## rhombohedral Cu$_{3}$Au$_{2}$ (space group R$\bar{3}$m)
GGA-PBEsol results
bulk modulus: 152 GPa

## orthorhombic GaAlZnSe$_{4}$ (space group Imma)
GGA-PBEsol results
bulk modulus: 72 GPa

## monoclinic Pb$_{4}$AsI$_{5}$ (space group C2/m)
GGA-PBEsol results
bulk modulus: 17 GPa

## monoclinic SnGe$_{2}$Te$_{6}$ (space group C2/c)
PET-OMat-S (machine-learned potential) results
bulk modulus: 16 GPa

## GdNi4Ge (space group Cmmm)
r²SCAN results
bulk modulus: 159 GPa

## monoclinic Ag$_{2}$KCs$_{3}$Sb$_{2}$ (space group Pm)
r²SCAN results
bulk modulus: 16 GPa

## monoclinic Cd$_{4}$KRbCs$_{2}$P$_{4}$ (space group C2/m)
PET-OMat-S (machine-learned potential) results
bulk modulus: 26 GPa

## Ca5Au4Ge (space group P4/mmm)
PET-OMAD-S (machine-learned potential) results
bulk modulus: 53 GPa